Computed values

HSE06 gives Sr2N2S in C2/c a max. abs. magnetic moment per N atom (within atomic spheres) of 0.29 μB.
r2SCAN predicts that W3Mo3Al2 in R32 has a shear modulus G of 141 GPa, a Young modulus of 357 GPa, a Poisson ratio (ν) of 0.26, a crystallographic density Dx of 12.2 g cm⁻³, a bulk modulus (K) of 251 GPa and an A^U of 0.19.
r2SCAN gives Zr3Mn3Ge2Si in P-62m a density of states at the Fermi level of 0.40 per eV per atom.
r2SCAN gives TaMnCo in Imma a 450 nm reflectance of 57 %, a 550 nm reflectance of 60 %, a 633 nm reflectance of 61 % and a 650 nm reflectance of 61 %.
r2SCAN gives Zr5Pb3Sb in P63/mcm an absorption cross section per unit volume of a small sphere in water from 400 to 700 nm of 12 μm²/μm³ and an absorption cross section per unit volume of a small sphere in water from 700 to 1350 nm of 5.0 μm²/μm³.
r2SCAN predicts that MgRhZn4 in Pmma has an average Bader charge of Mg of 1.56 e, an average Bader charge of Rh of -0.92 e and an average Bader charge of Zn of -0.16 e.
r2SCAN predicts that LaPdAs in P63/mmc has an electron occupation of the 5d subshell per lanthanum atom of 1.9, an EF-referenced center of mass of the occupied La 5d partial DOS of -3.27 eV, an electron occupation of the 4f subshell per lanthanum atom of 0.2, an EF-referenced center of mass of the occupied La 4f partial DOS of -2.34 eV, an electron occupation of the 4d subshell per palladium atom of 9.3 and an EF-referenced center of mass of the occupied Pd 4d partial DOS of -3.68 eV.
r2SCAN predicts that ScPd2Au8 in C2/m has a mean Sc Bader volume of 9.9 Å³, a mean Pd Bader volume of 15.6 Å³ and a mean Au Bader volume of 18.4 Å³.
r²SCAN+SOC predicts that B2 MnNi has a spin magnetisation of 2.25 T.
r²SCAN+rVV10 predicts that K3Ag3Ta2S8 in C2/c has an occupied S 3p band centre relative to the VBM of -2.45 eV.
r2SCAN predicts that HfTiGa2 in P4/mmm has a magnetic moment per atom of 0.00 Bohr magnetons per atom.
r2SCAN gives SrAg5Sn2 in Immm a density of states at the Fermi level of 0.38 per eV per atom.
r2SCAN gives MgRhB in P6222 a mean Mg Bader volume of 5.6 Å³, a mean Rh Bader volume of 21.9 Å³ and a mean B Bader volume of 9.7 Å³.
r²SCAN+rVV10 gives Ga4SnSe7 in Pc an energy above the hull (EAH) of 0.0 meV/atom, a cohesive energy (E_coh) of 3.54 eV per atom, a crystallographic density Dx of 4.99 g cm⁻³ and a formation enthalpy with spin-orbit coupling of -0.661 eV per atom. When Ga4SnSe7 (Pc) is measured, the density is 5.009 g/cm³ (monoclinic, single crystal, X-ray density).
r2SCAN gives LuRh3B in Pm-3m a slope of ln(magnetic moment) vs. ln(volume) of 6.82 and a bulk modulus (K) of 205 GPa.
r²SCAN+rVV10 predicts that Tl2PtBrCl3 in Amm2 has a ΔEf of -0.90 eV per atom.